DFT results

a single Ti adatom on 3% biaxially tensile-strained Au(111) was studied in r2SCAN+rVV10 (remark: the adatom is metastable, as it's lower once it enters or rearranges the surface; functionals disagree on its spin), where its distance to the nearest Au atom (at its lowest site) equals 2.51 Å, its height above the clean surface's outermost atom (at its lowest site) equals 1.36 Å, its Bader charge (at its lowest site) equals 1.34 e and its magnitude of its Hirshfeld spin moment (at its lowest site) equals 1.55 μB.